DFT results

r²SCAN+rVV10 with HSE06 band edges run on Na4HgP2 (R-3m), Hg on P's site (remark: further charges may be stable) finished: unpaired electrons (charge +1) = 0.00, unpaired electrons (charge 0) = 1
r²SCAN with HSE06 band edges run on tetragonal Y2Hf2O5Se2 (I4/mmm, no. 139), N dopant on a Se site (remark: further charges may be stable) finished: unpaired electrons (charge 0) = 1, unpaired electrons (charge -1) = 0.00